{"compound": "clean m-ZrO2(-111)", "system": "surface Zr atom (bonded to 7 O, and to O of the adsorbate; 1.4 Å below the adsorbate-free surface's top heavy atom) beside reacted SiMe3(OMe) (split into C3H9Si (on O) and CH3O (on Zr)), 0.75 nm⁻² coverage", "method": "r2SCAN on r2SCAN+rVV10 geometries", "remark": "other products may be lower", "atoms-in-molecules (AIM) charge on Zr in the ground state [e]": 2.63, "Bader atomic charge q(Zr) in the core-hole final state, hole charge counted [e]": 2.67}